Calculated properties

AlIn5P6 [C2], point defect P_i×, calculated in a cell of 36 atoms by DFT-PBEsol (remark: doubtful: it relaxed to a cell whose proportions differ from the given one's by over 8%) -> net μ_spin per cell 1 Bohr magnetons, maximum local spin moment 0.225 Bohr magnetons
Hg3SSe2 (010) surface [Cc], film thickness 19.3 Å by DFT-r2SCAN -> calculated bandgap energy 0.25 eV